4H-carborundum, pair made of a B-on-Si substitution and a Mg-on-Si substitution, 4H polytype, charge -1, spin 1, on the quasi-cubic site of Si and the quasi-cubic site of Si, about C1 symmetry, nucleus: Si with 4 C at 1.88 to 1.90 Å, 1.88 Å from the atom with the most spin by DD-PBE0 on HSE06 geometries (remark: the ground state is unsure; the isotropic part lacks core polarization) → isotropic ²⁹Si hyperfine coupling a 15.4 MHz, axial ²⁹Si hyperfine coupling b (A∥ = a + 2b) -0.52 MHz
diamond cubic elemental silicon, pair made of a substitutional C atom and a substitutional Te atom, charge +1, spin 1/2, about C3v symmetry, nucleus: Si with 4 Si at 2.35 to 2.36 Å, 8.29 Å from the atom with the most spin, mean of 3 alike by HSE06 (remark: sensitive to the k-mesh; the isotropic part lacks core polarization) → isotropic ²⁹Si hyperfine coupling a -4.81 MHz, axial ²⁹Si hyperfine coupling b (A∥ = a + 2b) -0.35 MHz
β-trisilicon tetranitride, Pd-on-Si substitution, charge +1, spin 1/2, about Cs symmetry, nucleus: Si with 4 N at 1.71 to 1.75 Å, 3.13 Å from the atom with the most spin by DD-PBE0 on HSE06 geometries (remark: the isotropic part lacks core polarization) → isotropic ²⁹Si hyperfine coupling a -5.53 MHz, axial ²⁹Si hyperfine coupling b (A∥ = a + 2b) -1.42 MHz
α-quartz SiO2 (space group P3221), S on O's site next to Zr on Si's site, charge -1, spin 1/2, about C1 symmetry, nucleus: Si with 3 O at 1.63 Å and 1 S at 2.02 Å, 3.37 Å from the atom with the most spin by DD-PBE0 on HSE06 geometries (remark: the isotropic part lacks core polarization) → isotropic ²⁹Si hyperfine coupling a -0.64 MHz, axial ²⁹Si hyperfine coupling b (A∥ = a + 2b) -2.19 MHz